Al₂PtTa in #65 | AM05 | cell volume per atom: 15.3 Å^3/atom